Calculated properties

zinc-blende BP in F-43m, #216, carbon substitutional on phosphorus (C_P), q = -1, defect density 1×10²⁰ cm⁻³, RTA at 300 K, without phonon-carrier scattering by r²SCAN + T-matrix and Boltzmann transport (remark: this method missed its lab check on dopants that give free carriers) → phonon frequency (below which 50% of the heat is carried) 4.8 THz, phonon mean free path (below which 50% of the heat is carried) 720 nm
gaseous Ir(EtCp)(C2H4), name: (ethylcyclopentadienyl)(ethylene)iridium by ωB97M-V without VV10//ωB97X-D3(BJ) (remark: not checked against measurements) → mean static electronic polarizability 20.3 Å³
ZrCl4 on the Si(100)-(2×1):F surface, one F on every dimer atom, coverage 0.85 per nm², reacted: split into ZrFCl3 (with F from the surface, on F) and Cl (on Si), 1 Zr-Cl bond opened by r²SCAN+rVV10 (remark: not checked against measurements; other products may be lower) → reactive adsorption energy from the gas (negative if exothermic) -0.87 eV
hexagonal TaSi2 in P6222, #180, nickel substitutional on silicon (Ni_Si) by PBEsol (remark: not checked against measurements) → formation energy relative to that of Ni's most stable site (extreme Ta-rich limit, where a native defect costs no energy) 0.00 eV, formation energy relative to that of Ni's most stable site (extreme Si-rich limit, where a native defect costs no energy) 2.46 eV, formation energy relative to that of Ni's most stable site (chemical potentials midway between their two extremes) 0.00 eV
Ba-doped m-ZrO2 (P21/c), 6.25 cat% Ba, with 3.12% compensating O vacancies, epitaxially strained to the (111) plane of the polar phase at -2% biaxial strain, in its own lowest-energy orientation, single Zr30Ba2O62 SQS by LDA (remark: not checked against measurements) → mean static permittivity (at fixed strain) 21.0, static permittivity normal to the film (at fixed strain, with its long axis at about 55° to the film's normal, its twofold axis at about 55° to the film's normal and the normal within its acute angle) 21.2, mean optical permittivity 5.32, lowest principal static permittivity (at fixed strain) 17.2, middle principal static permittivity (at fixed strain) 21.6, highest principal static permittivity (at fixed strain) 24.4
isolated neutral Ta–Ta atom pair, unrestricted formalism, lowest electronic state obtained by scalar-relativistic r²SCAN (remark: spin-contaminated, so the true ground state's may differ) → net number of unpaired spins (0.5 Å apart) 0.00, net number of unpaired spins (1.8 Å apart) 0.00, net number of unpaired spins (2 Å apart) 0.00
amorphous mixed oxide of indium, gallium and zinc in the atomic proportions 1:3:6, 21 Ga atoms, pristine, quenched model 4 by HSE06 on r²SCAN geometries (remark: such values missed their lab check; a learned potential made the glass) → mean size of the quadrupole coupling C_Q of ⁷¹Ga (over all) 15.8 MHz, mean size of the quadrupole coupling C_Q of ⁷¹Ga (over the 16 bonded to 4 O) 16.2 MHz, mean size of the quadrupole coupling C_Q of ⁷¹Ga (over the 5 bonded to 5 O) 14.3 MHz
α-cristobalite SiO2 cut along the (101) plane and hydroxylated to 4.9 Q³ Si–OH groups per nm², etch step (*O)SiF3 + COF2(g) → *OCOF + SiF4(g) (COF2 breaking the last Si-O back bond; once the site has reacted with 2 HF), simulation box with 1.63 nm² in-plane area by transition-state theory on r²SCAN+rVV10 (remark: this method missed its lab check on barriers) → log10 of the rate of crossing the barrier in s⁻¹ (from the gas at 1 Torr, per free site, 25 °C) -32.0, log10 of the rate of crossing the barrier in s⁻¹ (from the gas at 1 Torr, per free site, 250 °C) -18.9, log10 of the rate of crossing the barrier in s⁻¹ (from the gas at 1 Torr, per free site, 600 °C) -11.7, log10 of the rate constant of crossing the barrier in s⁻¹ (from the adsorbed state, 25 °C) -27.2, log10 of the rate constant of crossing the barrier in s⁻¹ (from the adsorbed state, 250 °C) -11.7, log10 of the rate constant of crossing the barrier in s⁻¹ (from the adsorbed state, 600 °C) -3.4
non-polar orthorhombic (Pbcn) HfO2 with Zr on 50% of the cation sites, with the dopants filling adjacent cation planes in turn, normal to the polar phase's c axis, Hf16Zr16O64 supercell, cell shape and volume relaxed to zero stress by r²SCAN+rVV10 (remark: not checked against measurements) → energy relative to the polar Pca21 phase 87.9 meV per formula unit
bare β-Si3N4(0001), C atom (bonded to 3 H and Al) of intact adsorbed AlMe2Cl, coverage 0.67 per nm² by r²SCAN+rVV10 (remark: the surface is metastable, as it has a lower form; at best metastable, as a reacted form is lower) → bond length C-H 1.09 Å, bond length C-Al 1.92 Å, height above the adsorbate-free surface's top heavy atom 2.8 Å
bare Mo(110) slab, reaction Si(nPr)Cl3 → SiC3H7* + Cl* + Cl* + Cl* (in which further bonds part too; Si(nPr)Cl3 = trichloro(propyl)silane), 1.12 nm² of surface per supercell by RPBE//r²SCAN+rVV10 (remark: not checked against measurements; other bonds change too) → reaction energy (from the separated reactants to the adsorbed products, with the surface annealed) -3.66 eV
unsupported 6-cation-layer ZrO2 (101) slab cleaved from the tetragonal P42/nmc phase, indices based on a 3.6 × 3.6 × 5.2 Å unit cell, bare surfaces by r²SCAN+rVV10 (remark: not checked against measurements) → mean bond length in cation layer 1 (counted from the surface, mean of both faces) 2.161 Å, mean bond length in cation layer 2 (counted from the surface, mean of both faces) 2.162 Å, mean bond length in cation layer 3 (counted from the surface, mean of both faces) 2.161 Å
one Ni atom on free-standing monolayer 1H-MoS2 with a vacancy of one Mo and three of its S neighbours (cut from the upper face) by HSE06+rVV10 on r²SCAN+rVV10 geometries (remark: the same calculation in r2SCAN+rVV10 missed its lab check) → binding energy (at its deepest site, against the free atom, positive if bound) 4.54 eV, energy relative to an adatom on the pristine sheet (at its deepest site) -2.24 eV
reaction NbH2Cp2* → NbHCp2* + H* on Si-terminated NbSi2(10-12) by harmonic transition-state theory on optB88-vdW//rev-vdW-DF2 (remark: the same calculation in rev-vdW-DF2 missed its lab check on barriers) → log10 of the forward rate constant in s⁻¹ (200 °C) 8.6, log10 of the forward rate constant in s⁻¹ (300 °C) 9.5, log10 of the forward rate constant in s⁻¹ (400 °C) 10.1, log10 of the backward rate constant in s⁻¹ (300 °C, per site at unit coverages) 8.8
amorphous HfO2 with 6.7 OH/nm², reaction O-H* + HfCl4 → O-HfCl3* + HCl at a full inhibitor layer of butylamine (bound by BuNH2 + OH* → C4H10N* + H2O; 4.2 per nm²), less one molecule per cell,, supercell area 1.19 nm², p_gas = 10 Pa by transition-state theory on ωB97M-V//r²SCAN+rVV10 (remark: not checked against measurements; an unconfirmed saddle; one patch of a glass that a learned potential made; with estimated vibrations) → Arrhenius activation energy of the reaction from the adsorbed state (250 °C) 1.13 eV, log10 of the rate constant of the reaction from the adsorbed state in s⁻¹ (250 °C) 2.2, log10 of the reverse rate constant in s⁻¹ (250 °C) 11.8, log10 of the reaction probability per collision (250 °C) 0.0
amorphous mixed oxide of indium, gallium and zinc in the atomic proportions 1:1:2, Zn atom (bonded to 4 O; to 5 O without the defect; 2.27 Å from the defect) at an O vacancy holding one H (charge +1; as H on metal; the missing O was bonded to 1 In and 3 Zn; nearest metals Zn at 1.8 Å, In at 2.1 Å, Zn at 2.3 Å, Zn at 2.5 Å and Zn at 3.6 Å) by r2SCAN (remark: not checked against measurements; a learned potential made the glass; without the cell's charged background, about 0.2 eV higher per unit of positive charge; with the core hole its sign may differ) → initial-state Zn 1s binding-energy shift (relative to its element's mean in the defect-free film) 0.77 eV, initial-state Zn 1s binding-energy shift (relative to the same atom without the defect) 0.69 eV